r2SCAN meta-GGA predicts that a disordered solid solution of Ru0.5Ti0.5O2 (P42/mnm) has a mean atomic volume of 10.5 Å^3/atom. r2SCAN meta-GGA gives the (110) face of tetragonal Ir1 Rh1 Zr4 (I422) (outermost layer half a layer of Zr, subsurface Zr) a mean specific surface energy of 1.87 J m-2 and a mean tensile surface stress τ (in-plane average) of 1.2 N/m. PBE0 predicts that the Sc_Hf–Si_Hf pair in monoclinic hafnium zirconate (Pc) (ordered alloy) (remark: some electrons of Sc_Hf–Si_Hf(-2) may be the host's own) has a pair binding energy (Sc_Hf⁻ + Si_Hf⁻ → (Sc_Hf-Si_Hf)²⁻, energy released on pairing) of 0.05 eV. r2SCAN+rVV10 predicts that orthorhombic Pd1 Pt1 Sr6 (Amm2) has a ΔHf of -0.42 eV atom⁻¹.